| formula | space group | case | theory | result |
|---|---|---|---|---|
| CrRh₄ | I4/m, no. 87 | ε = +1% along [100], all other strain components zero | r2SCAN | lowest zone-centre optic mode frequency (negative when imaginary) 159.4 cm-1 |
| PbGe9 | I-4m2 | - | r2SCAN | lowest zone-centre optic mode frequency (negative when imaginary) 36.54 cm-1 |
| Hf5Si | R32 | on the lattice of Ti5Si | PBEsol | lowest zone-centre optic mode frequency (negative when imaginary) 79.49 cm-1 |
| ZnBi₂ZrO₆ | R3, no. 146 | - | r2SCAN+D3(BJ)-ATM | lowest zone-centre optic mode frequency (negative when imaginary) 77.58 cm-1; ε∞ (isotropic average) 5.531; long-wavelength refractive index n∞ averaged over polarisation directions 2.352; linear birefringence (e-ray index minus o-ray index) -0.089 |
| NiAs-type magnesium telluride | P6₃/mmc, no. 194 | - | PBEsol | lowest zone-centre optic mode frequency (negative when imaginary) 94.09 cm-1; ε∞ (isotropic average) 9.041; long-wavelength refractive index n∞ averaged over polarisation directions 3.007; linear birefringence (e-ray index minus o-ray index) 0.031 |
| CsScSTe | R3m, no. 160 | - | PBEsol | lowest zone-centre optic mode frequency (negative when imaginary) 58.17 cm-1 |
| Sr₂CN₂F₂ | P3̄m1, no. 164 | uniaxial [11̄00] strain of -0.5% | HSE06 | lowest zone-centre optic mode frequency (negative when imaginary) 72.17 cm-1 |
| Pt8Ag | I4/mmm | - | r2SCAN | lowest zone-centre optic mode frequency (negative when imaginary) 92.03 cm-1 |
| TiRh7 | Fm-3m | +1% biaxial strain in the (001) plane | r2SCAN | lowest zone-centre optic mode frequency (negative when imaginary) 112.8 cm-1 |
| K₂H₂S | C2/c, no. 15 | - | r2SCAN | lowest zone-centre optic mode frequency (negative when imaginary) 43.69 cm-1; ε∞ (isotropic average) 3.044; long-wavelength refractive index n∞ averaged over polarisation directions 1.745 |
| Be₂SnGeAs₄ | I4̄, no. 82 | - | PET-OMat-S (machine-learned potential) | lowest zone-centre optic mode frequency (negative when imaginary) 85.62 cm-1 |
| KNaS | Pnma, no. 62 | fixed KCuS cell | r2SCAN | lowest zone-centre optic mode frequency (negative when imaginary) -130.6 cm-1 |
| Ni2Cu2Al | I4/mmm | - | r2SCAN | lowest zone-centre optic mode frequency (negative when imaginary) 164.2 cm-1 |
| Cs₂NaIrO₆ | Fm3̄m, no. 225 | - | PBEsol | lowest zone-centre optic mode frequency (negative when imaginary) 80.20 cm-1; κl,avg (300 K) 2.038 W/m-K; average lattice thermal conductivity of the isotopically pure crystal at room temperature 2.040 W/m-K |
| Fr₂AgAsCl₆ | Fm3̄m, no. 225 | -2.4% equibiaxial strain in (001) | PBEsol | lowest zone-centre optic mode frequency (negative when imaginary) 38.36 cm-1; ε∞ (isotropic average) 5.513; long-wavelength refractive index n∞ averaged over polarisation directions 2.348; linear birefringence (e-ray index minus o-ray index) -0.130 |
| PbSnSe₂ | P4/mmm, no. 123 | +0.8% equibiaxial strain in (001) | LDA | lowest zone-centre optic mode frequency (negative when imaginary) -35.44 cm-1 |
| GdRbO₂ | R3̄m, no. 166 | - | SevenNet-0 (machine-learned potential) | lowest zone-centre optic mode frequency (negative when imaginary) -81.46 cm-1 |
| Hf₂ZrS₂Se₄ | C2/m, no. 12 | -1% equibiaxial strain in (001) | HSE06+D3(BJ) | lowest zone-centre optic mode frequency (negative when imaginary) 59.91 cm-1 |
| Zn₄SSe₂Te | Pmm2, no. 25 | +3.6% shear deformation between [100] and [010] | LDA | lowest zone-centre optic mode frequency (negative when imaginary) 47.93 cm-1 |
| CaZrCo2 | P4/mmm | - | r2SCAN | lowest zone-centre optic mode frequency (negative when imaginary) 120.3 cm-1 |
| SrV2O6 | C2/m | +2.4% biaxial strain in the (010) plane, other dimensions held | r2SCAN+D3(BJ) | lowest zone-centre optic mode frequency (negative when imaginary) 78.65 cm-1; ε∞ (isotropic average) 4.382; long-wavelength refractive index n∞ averaged over polarisation directions 2.093 |
| CaAl2Si2O8 | P-3 | - | HSE06 | lowest zone-centre optic mode frequency (negative when imaginary) 117.0 cm-1 |
| Zr₂Co₂Ag | Immm, no. 71 | fixed Zr₂Co₂Cu cell | r2SCAN | lowest zone-centre optic mode frequency (negative when imaginary) 118.2 cm-1 |
| ZrHf2SSe5 | P3m1 | - | rVV10 | lowest zone-centre optic mode frequency (negative when imaginary) 18.16 cm-1 |